Within r2SCAN+rVV10, the (110) surface of Ti4Ag3 [I4/mmm] (4.1 Å film) is found to have a mean density of states in a window of roughly ±0.2 eV centred on EF of 1.301 states/eV per atom.